With r2SCAN+rVV10 shifted to the HSE06 gap, we obtain for LiAg2YBr6 (R-3) a n(0) of 1.97, an electronic part of the relative permittivity (εel) of 3.87, a n(589 nm) of 2.02, a Δn(λ → ∞) of 0.022, a Δn(589 nm) of 0.024 and an Abbe's number of 27. Calculations on rock-salt sodium fluoride with DFT (r2SCAN) yield a mean Na Bader volume of 7.8 Å³ and a mean F Bader volume of 16.5 Å³. Calculations on La2Pd4AgP3 (P-4m2) with DFT (r2SCAN) yield an average net Bader charge per La atom of 1.66 e, an average net Bader charge per Pd atom of -0.38 e, an average net Bader charge per Ag atom of -0.06 e and an average net Bader charge per P atom of -0.59 e. Calculations on NbVMn4 (F-43m) with DFT (r2SCAN) yield a reflectance at a wavelength of 450 nm of 58 %, a reflectance at a wavelength of 550 nm of 59 %, a reflectance at a wavelength of 633 nm of 59 % and a reflectance at a wavelength of 650 nm of 59 %. Calculations on MgNb2C (P6_3/mmc) with DFT (r2SCAN) yield a real part ε1 of the complex permittivity for 633 nm light of 0.47 and an ε2 at 633 nm of 18. Calculations on La2MgRh4Bi3 (P-4m2) with DFT (r2SCAN) yield an imaginary dielectric function ε2 (interband only) at 0.5 eV of 60, an imaginary dielectric function ε2 (interband only) at 0.75 eV of 37, an imaginary dielectric function ε2 (interband only) at 1 eV of 32, an imaginary dielectric function ε2 (interband only) at 1.25 eV of 20, an imaginary dielectric function ε2 (interband only) at 1.5 eV of 14 and an imaginary dielectric function ε2 (interband only) at 2 eV of 18. Calculations on IrBrCl2 (Cm) with r2SCAN+SOC yield a valence-band spin splitting of 15 meV, a VB spin-splitting coefficient α of 0.06 eV Å and a spin-orbit-induced spin splitting in the conduction band of 15 meV. Calculations on Nb2WCo9 (P4/mmm) with DFT (r2SCAN) yield a local magnetic moment on Nb of -0.31 μB and a local magnetic moment on W of -0.26 μB. Calculations on V25O32 (P1) with r2SCAN+U yield an average volume per atom of 10.4 Å3/atom. With r2SCAN+U, we obtain for Ra2CrPaO6 (Fm-3m) a density of states effective mass for electrons of 30 mₑ, a CB effective density of states at 300 K of 4e+21 cm⁻³, a splitting between the lowest CB and the next like-spin CB of 0.01 eV, a hole effective mass mh* of 2.6 mₑ, a mh* (DOS) of 3.5 mₑ and a Nv at 300 K of 1.6e+20 cm⁻³. Calculations on Ca4Sb2Te (I-42d) with r2SCAN+rVV10 yield a mean Ca Bader volume of 15.3 Å³, a mean Sb Bader volume of 50.4 Å³ and a mean Te Bader volume of 48.0 Å³. Calculations on Cu2Au4Al (I4/mmm) with DFT (r2SCAN) yield an absolute value of the nuclear quadrupole coupling constant of aluminum of 1.67 MHz and an Al NQR frequency ν_NQR (highest line) of 0.501 MHz. Calculations on CrNiRhPt (Pmmm) with DFT (r2SCAN) yield a number of 3d electrons per chromium atom in filled states of 4.9, a normalized first moment of the occupied Cr 3d projected density of states about EF of -2.36 eV, a number of 3d electrons per nickel atom in filled states of 8.7, a normalized first moment of the occupied Ni 3d projected density of states about EF of -2.15 eV, a number of 4d electrons per rhodium atom in filled states of 8.3 and a normalized first moment of the occupied Rh 4d projected density of states about EF of -2.90 eV. With DFT (r2SCAN), we obtain for CrRh5Ir2 (I4/mmm) a shear modulus of 171 GPa, an elastic modulus of 424 GPa, a Poisson's coefficient ν of 0.24, a density ρ of 14.3 g/cm3, a bulk modulus of 273 GPa and a universal anisotropy factor AU of 0.28. Calculations on La6MgGe2Se14 (P3) with r2SCAN+rVV10 shifted to the HSE06 gap yield an ordinary-ray index of refraction at a wavelength of 589 nm of 2.94 and a RI at 589 nm (along c) of 2.96. With DFT (r2SCAN), we obtain for Fe4RhPt (F-43m) an average volume per atom of 12.8 Å3/atom.